{"compound": "Ba₂YCu₂CoO₇", "space_group": "Pmmm, #47", "method": "r2SCAN+U", "field gradient Vzz (Ba) [×10²¹ V/m²]": -7.98, "field gradient's asymmetry (Ba)": 0.75, "quadrupole coupling size (Ba) [MHz]": 45.5, "highest NQR line (Ba) [MHz]": 24.8, "field gradient Vzz (Y) [×10²¹ V/m²]": -1.75, "field gradient's asymmetry (Y)": 0.76}
{"compound": "C16H10BrF3N2O", "space_group": "P-1", "method": "r2SCAN+rVV10", "field gradient Vzz (O) [×10²¹ V/m²]": -17.5, "field gradient's asymmetry (O)": 0.22, "quadrupole coupling size (O) [MHz]": 10.8, "highest NQR line (O) [MHz]": 3.21, "field gradient Vzz (Br) [×10²¹ V/m²]": 73.5, "field gradient's asymmetry (Br)": 0.12}
{"compound": "YZr₂Al₂", "space_group": "P4/mbm, #127", "method": "DFT-r2SCAN", "field gradient Vzz (Y) [×10²¹ V/m²]": 9.88, "field gradient's asymmetry (Y)": 0.00, "field gradient Vzz (Zr) [×10²¹ V/m²]": -12.3, "field gradient's asymmetry (Zr)": 0.57, "quadrupole coupling size (Zr) [MHz]": 52.1, "highest NQR line (Zr) [MHz]": 14.8}
{"compound": "Ca₂MnHfO₆", "space_group": "P2₁/c, #14", "method": "r2SCAN+U", "field gradient Vzz (Ca) [×10²¹ V/m²]": -2.19, "field gradient's asymmetry (Ca)": 0.33, "quadrupole coupling size (Ca) [MHz]": 2.16, "highest NQR line (Ca) [MHz]": 0.459, "field gradient Vzz (Mn) [×10²¹ V/m²]": -0.29, "field gradient's asymmetry (Mn)": 0.82}
{"compound": "C₁₀H₉NO₃S", "space_group": "P-1, #2", "method": "r2SCAN+rVV10", "field gradient Vzz (N) [×10²¹ V/m²]": -9.50, "field gradient's asymmetry (N)": 0.18, "quadrupole coupling size (N) [MHz]": 4.69, "highest NQR line (N) [MHz]": 3.73, "field gradient Vzz (S) [×10²¹ V/m²]": 5.61, "field gradient's asymmetry (S)": 0.24}
{"compound": "C₁₀H₁₆BrN₂O₂S₄Sb", "space_group": "P-1, #2", "method": "r2SCAN+rVV10", "field gradient Vzz (Sb) [×10²¹ V/m²]": -18.8, "field gradient's asymmetry (Sb)": 0.07, "quadrupole coupling size (Sb) [MHz]": 247, "highest NQR line (Sb) [MHz]": 73.9, "field gradient Vzz (Br) [×10²¹ V/m²]": 23.8, "field gradient's asymmetry (Br)": 0.14}
{"compound": "Hf₄AuAlC₂", "space_group": "P-6m2, #187", "method": "DFT-r2SCAN", "field gradient Vzz (Al) [×10²¹ V/m²]": -5.23, "field gradient's asymmetry (Al)": 0.00, "quadrupole coupling size (Al) [MHz]": 18.5, "highest NQR line (Al) [MHz]": 5.56, "field gradient Vzz (C) [×10²¹ V/m²]": 0.24, "field gradient's asymmetry (C)": 0.00}
{"compound": "K₄CdBi₂", "space_group": "C222₁, #20", "method": "r2SCAN+rVV10", "field gradient Vzz (Cd) [×10²¹ V/m²]": -26.9, "field gradient's asymmetry (Cd)": 0.01, "field gradient Vzz (Bi) [×10²¹ V/m²]": 37.6, "field gradient's asymmetry (Bi)": 0.17, "quadrupole coupling size (Bi) [MHz]": 384, "highest NQR line (Bi) [MHz]": 63.9}
{"compound": "LaRh₂Al₃", "space_group": "P6/mmm, #191", "method": "DFT-r2SCAN", "field gradient Vzz (La) [×10²¹ V/m²]": 21.7, "field gradient's asymmetry (La)": 0.00, "quadrupole coupling size (La) [MHz]": 108, "highest NQR line (La) [MHz]": 23.2, "field gradient Vzz (Rh) [×10²¹ V/m²]": 3.71, "field gradient's asymmetry (Rh)": 0.00}
{"compound": "Zr₅GaSb₂", "space_group": "I4/mcm, #140", "method": "DFT-r2SCAN", "field gradient Vzz (Ga) [×10²¹ V/m²]": 6.04, "field gradient's asymmetry (Ga)": 0.00, "quadrupole coupling size (Ga) [MHz]": 25.0, "highest NQR line (Ga) [MHz]": 12.5, "field gradient Vzz (Sb) [×10²¹ V/m²]": 12.3, "field gradient's asymmetry (Sb)": 0.88}
{"compound": "WN₂", "space_group": "P6₄22, #181", "method": "DFT-r2SCAN", "field gradient Vzz (W) [×10²¹ V/m²]": 1.70, "field gradient's asymmetry (W)": 0.05, "field gradient Vzz (N) [×10²¹ V/m²]": -0.84, "field gradient's asymmetry (N)": 0.13, "quadrupole coupling size (N) [MHz]": 0.416, "highest NQR line (N) [MHz]": 0.325}
{"compound": "NaSrAuSe₂", "space_group": "P2/c, #13", "method": "r2SCAN+rVV10", "field gradient Vzz (Na) [×10²¹ V/m²]": -0.56, "field gradient's asymmetry (Na)": 0.79, "quadrupole coupling size (Na) [MHz]": 1.40, "highest NQR line (Na) [MHz]": 0.770, "field gradient Vzz (Sr) [×10²¹ V/m²]": 2.73, "field gradient's asymmetry (Sr)": 0.27}